Crystal & Space group & Case & experiment & Method & Remark & Result \\
\hline
Tl3TeCl & C2/m & - & - & r²SCAN+rVV10 & - & density ρ 7.527 g cm⁻³; mean distance to the closest neighbouring atom 3.129 Å; cell parameter a 12.11 Å; unit-cell edge length b 4.403 Å; lattice constant c 13.09 Å; cell angle beta (conventional cell) 100.9 degrees \\
Ag2InAlTe2Se2 & P1 & - & - & evGW0@PBEsol & - & computed lowest direct bandgap 1.304 eV \\
PbPt2Ti2Si & No. 160 & - & - & DFT-PBEsol & doubtful & average high-frequency dielectric constant 21.53; long-wavelength index of refraction (isotropic average) 4.640 \\
CuTiGeSi & No. 129 & - & - & HSEsol & without LO-TO splitting & highest phonon wavenumber at q = 0 (without LO–TO splitting) 356 cm-1 \\
KNa2P & Pmmn & - & - & DFT-PBEsol & - & G_H 10.78 GPa; Hill Young's modulus E_H 26.80 GPa; Poisson's ratio from the Hill-averaged bulk and shear moduli 0.243; longitudinal sound velocity v_l (polycrystalline) 4.260 km s⁻¹; aggregate shear-wave velocity V_S 2.483 km s⁻¹ \\
YSAt & P21/m & - & - & HLE16 & - & average high-frequency dielectric constant 3.965; long-wavelength index of refraction (isotropic average) 1.991 \\
In3CuSb2Te2 & No. 115 & -3% uniaxial strain along [100], other dimensions held & - & DFT-r2SCAN & - & min. optical phonon freq. at Γ (imag. as negative) 33.00 cm-1 \\
ScAcNa2Se4 & No. 10 & - & - & SevenNet-0 (machine-learned potential) & without LO-TO splitting & highest phonon wavenumber at q = 0 (without LO–TO splitting) 198 cm-1 \\
Cd2Mn2SSe3 & No. 160 & - & - & DFT-r2SCAN & not the ground state & E_form -0.8 eV per atom \\
Y3PdAg2 & C2/m & - & - & WC & - & density of states within about 0.4 eV of the Fermi energy 0.732 states/eV per atom \\
wurtzite cadmium sulphide & No. 186 & +1.5% biaxial strain in the (11-20) plane, other dimensions held & unstrained CdS (hexagonal, P63mc): band gap 2.42 eV & DFT-PBEsol & - & computed electronic band gap 0.9 eV \\
SnPt2Sc & No. 123 & - & - & DFT-PBEsol & - & density of states within about 0.2 eV of the Fermi energy 0.505 states/eV per atom; average electron speed at the Fermi level 5.262 10⁵ m/s; single-crystal elastic constant C11 207.8 GPa; single-crystal elastic constant C12 103.3 GPa; single-crystal elastic constant C13 153.8 GPa; single-crystal elastic constant C33 208.3 GPa \\
SnTiTe4 & No. 156 & -1.5% biaxial strain in the (0001) plane & - & PBEsol+DMFT & - & max. long-lived d moment (PM state) 0.098 Bohr magnetons; maximum instantaneous local moment of a d shell 1.515 Bohr magnetons; quasiparticle mass renormalisation 1.056 \\
Sr3Ra3Te2O4 & No. 2 & - & - & DFT-PBEsol & - & min. optical phonon freq. at Γ (imag. as negative) 31.38 cm-1; average high-frequency dielectric constant 4.870; long-wavelength index of refraction (isotropic average) 2.207 \\
CdHg3Te2Se2 & C2 & - & - & HISS & - & computed electronic band gap 0.6 eV \\
CuAuCa2 & No. 38 & - & - & PET-MAD-S 1.6 (machine-learned potential) & - & K_0 43 GPa \\
V2FePd5 & I4/mmm & - & - & HSEsol & doubtful: the run may have ended in a false, metastable or unconverged electronic or spin state & density of states within about 0.2 eV of the Fermi energy 0.501 states/eV per atom; spin polarisation near the Fermi level -10.87 % \\
HfVGa & Imma & - & - & DFT-r2SCAN & - & mean atomic volume 16 Å³ per atom \\
TiBa2S2Se2 & No. 139 & on the lattice of Ba2HfS2Se2 & - & DFT (LDA) & - & density of states within about 0.2 eV of the Fermi energy 0.361 states/eV per atom \\
GePb2Si2C4Sn & P1 & +1% uniaxial strain along [001] & - & DFT-HSE06 & - & computed lowest direct bandgap 1.234 eV; total energy per atom referenced to zero strain 1.142 meV/atom; σ (uniaxial, tension positive) 2.283 GPa \\
Mg2Ca2Sr2AsP3 & No. 8 & +1.5% shear strain between [001] and [010] & - & DFT-PBEsol & - & min. optical phonon freq. at Γ (imag. as negative) 81.79 cm-1 \\
Sr6AgN & C2/m & - & - & DFT (LDA) & - & computed electronic band gap 0.0 eV \\
Tl2Ag2S3Se & No. 5 & - & - & DFT-PBEsol & - & G_H 14.01 GPa; Hill Young's modulus E_H 38.74 GPa; Poisson's ratio from the Hill-averaged bulk and shear moduli 0.382; longitudinal sound velocity v_l (polycrystalline) 3.376 km s⁻¹; aggregate shear-wave velocity V_S 1.473 km s⁻¹; θ_D from elastic constants 167.8 K \\
MoLa6O12 & No. 148 & at 6 GPa & - & DFT-r2SCAN & - & ε_s 24 \\